Calculated properties

crystal; system; method; remark; core-level Mo 3d5/2 binding energy (from the Fermi level, calibrated to one measured line) [eV]; core-level Mo 3d5/2 binding-energy shift (relative to the substrate's own line) [eV]
Mo(110) with one threefold-site O atom per two top-layer Mo atoms (2×1 periodicity); "Mo atom (in ClMoO2; bonded to 2 O and Cl, and to O and Mo of the surface) of the adsorbed product of the step MoO2Cl2 → MoO2Cl* + Cl*, surface coverage 0.89 nm⁻²"; RPBE ΔSCF on r2SCAN+rVV10 geometries; "its lab check passed, but had no case like this; the product may have lower forms; less sure for a transition metal in a compound"; 229.39; 1.50